First-principles data

## Ga3InSb4 (R3m, #160), (11-20) slab, thickness t = 8.9 Å
PET-MAD-S 1.6 (machine-learned potential) results
surface energy: 0.51 J m-2

## InNiAg (I4mm, #107), (100) slab, thickness t = 7.9 Å
PET-OMat-S (machine-learned potential) results
surface energy: 1.00 J m-2

## GeSiN2O (P2_1, #4), (100) slab, thickness t = 9.6 Å
PBEsol results
surface energy: 1.72 J m-2

## NiZrSi2 (Pmn2_1, #31), (100) slab, thickness t = 3.8 Å
MACE-MPA-0 (machine-learned potential) results
surface energy: 1.57 J m-2

## Co2B (I4/mcm), (101) surface, 8.1 Å film
MACE-MPA-0 (machine-learned potential) results
surface energy: 2.72 J m-2

## Pb3Ba (R-3m, #166), (0001) slab, thickness t = 14.3 Å
PBE results
remark: doubtful: it includes the strain energy of another functional's geometry
surface energy: 0.36 J m-2

## MoN (P63/mmc), (11-20) surface, 4.3 Å film
SevenNet-l3i5 (machine-learned potential) results
surface energy: 1.93 J m-2

## Ti2ZrHfN4 (I4/mmm, #139), (100) slab, thickness t = 4.4 Å
PBE results
remark: doubtful: it includes the strain energy of another functional's geometry
surface energy: 1.37 J m-2